Calculated properties

Q: What does r2SCAN give for Ge$_2$Li$_4$Y (No. 136)?
A: The volume is 17.6 Å³ per atom.

Task: estimate the HSE06 result for SrAg2GeS4 (I222).
Answer: volume 22.9 Å³ per atom